First-principles data

Task: estimate the HISS result for Nb2TaW6 in C2/m.
Answer: calculated bandgap energy 0.0 eV

Q: What does HSE give for the neutral point defect V_S (next to 2 In and 2 Sc) in In2 S4 Sc1 in #74 (pure-element reservoirs, 28-atom supercell) (remark: doubtful: it includes the strain energy of another functional's geometry)?
A: The formation enthalpy is 1.6 eV.